## a shorted capacitor of polar (Pca21) ZrO2 (001) between Ti-ended TiN(111) electrodes, 8 cation planes thick, rock-salt TiN strained to fit the film, abrupt single-domain model, polarization counted from cubic fluorite, with 1/2 O added for each outermost cation at its top interface
RPBE on r2SCAN+rVV10 geometries results
remark: not checked against measurements; a band edge is near the Fermi level in r2SCAN+rVV10, so carriers may spill into the film; electrons in the film probably pin an interface's barrier; such voltages were far off in lab checks, mostly with the wrong sign
built-in voltage (top electron barrier minus bottom, at zero displacement field): -0.11 V

## a shorted capacitor of polar (Pca21) Hf0.5Zr0.5O2 (001) between Mo(110) electrodes, 8 cation planes thick, ordered alloy, bcc Mo strained to fit the film, abrupt single-domain model, polarization counted from cubic fluorite, with 1/2 O added and 1/2 H added for each outermost cation at its top interface
r2SCAN+rVV10 results
remark: not checked against measurements; such voltages were far off in lab checks, mostly with the wrong sign
built-in voltage (top electron barrier minus bottom, at zero displacement field): 0.10 V